DFT results

rhombohedral Hg1 S2 Zn1 (R3m) by r2SCAN meta-GGA → formation energy -0.56 eV per atom
rhombohedral Ba1 La2 Pt9 (R-3m) by r2SCAN meta-GGA → formation energy -0.91 eV per atom